Simulation summary

[HSE12s] orthorhombic Ru-Pd-Ga compound Ru5PdGa6(001) surface (space group Immm), t_film = 6.4 Å: E_vac − EF = 4.79 eV
[DFT-PBEsol] tetragonal Zr-Mn-Pt compound ZrMnPt2(100) surface (space group I-4m2), t_film = 5.9 Å: E_vac − EF = 4.35 eV
[optB86b-vdW] tetragonal cobalt zinc germanide Co2ZnGe(110) surface (space group P4/mmm), t_film = 10.0 Å: E_vac − EF = 4.99 eV
[DFT-PBEsol] rhombohedral Ag-Cu compound Ag2Cu3(10-11) surface (space group R-3m), t_film = 9.4 Å: E_vac − EF = 4.42 eV
[DFT-PBEsol] Au5Al (space group P-62m), (10-10) surface, 17.2 Å film: E_vac − EF = 4.97 eV
[DFT-PBEsol] Mg-Pt-In compound MgPtIn, (100) surface slab, approximately 14 Å thick, with Ga on the outermost In sites: E_vac − EF = 3.92 eV
[HSE06+D3(BJ)] rhombohedral zirconium titanium telluride ZrTi3Te8 (space group R-3m), free-standing 2D crystal, 2L: E_vac − EF = 4.87 eV
[r2SCAN+D3(BJ)] KAgF5 (space group C2/m), (100) surface, 8.5 Å film: E_vac − EF = 8.91 eV